Computed values

crystal	space group	case	functional	remark	E<sub>vac</sub> − E<sub>F</sub> [eV]
MgTiAu4	P4/mmm	(110) surface, 9.6 Å film	r2SCAN meta-GGA	-	4.46
(100)-oriented tetragonal AgAl surface	P4/mmm	10.0 Å film	r²SCAN+SOC	-	4.23
HfGeTe	-	(100) surface slab, about 10 Å thick, with Sn for the outermost Ge	HSEsol+SOC	doubtful	4.39
(10-10)-oriented hexagonal Pd<sub>6</sub>Sn<sub>2</sub>Si surface	P-62m	18.0 Å film	GGA-PBEsol	-	4.65
(010)-oriented orthorhombic NbPtSi surface	Pnma	7.6 Å film	DFT-LDA	-	4.62
(110)-oriented tetragonal Au<sub>5</sub>Zn<sub>4</sub>Ge surface	P4/mmm	4.5 Å film	GGA-PBEsol	-	4.75
(110)-oriented tetragonal FePd<sub>4</sub> surface	I4/m	12.9 Å film	r2SCAN meta-GGA	-	4.54
(100)-oriented tetragonal Ba<sub>2</sub>Cu<sub>3</sub>Se<sub>2</sub>O<sub>2</sub> surface	I4/mmm	6.0 Å film	vdW-DF2	-	4.25
Ca	-	(0001) surface slab, about 13 Å thick, with Cd for the outermost Ca	DFT-LDA	-	3.80
(001)-oriented monoclinic Sr<sub>3</sub>Au<sub>4</sub>Cu<sub>2</sub> surface	C2/m	8.4 Å film	r²SCAN+D3(BJ)-ATM+SOC	-	3.17
VCo3Ga2	P4/mmm	(101) surface, 10.4 Å film	DFT-LDA	-	4.54
(11-20)-oriented hexagonal Hf<sub>4</sub>AuSnN<sub>2</sub> surface	P-6m2	6.5 Å film	r²SCAN+SOC	-	3.69
(101)-oriented tetragonal TaNi<sub>4</sub>Al<sub>5</sub> surface	P4/mmm	11.2 Å film	GGA-PBEsol	-	4.42
(010)-oriented orthorhombic Ta<sub>3</sub>Mo<sub>2</sub>Rh surface	Cmmm	20.1 Å film	r²SCAN+SOC	-	4.81
AuSnAs	C2	(100) surface, 13.3 Å film	OFR2	-	4.84
La<sub>2</sub>IrGe	-	(100) surface slab, about 11 Å thick (on the ordered crystal's own axes)	HSE06 hybrid DFT	-	3.29